Computed values

compound & space group & functional & volume [Å³/atom] \\
\hline
HfZr₂STe₅ & Cm, #8 & r²SCAN+D3(BJ) & 29.8 \\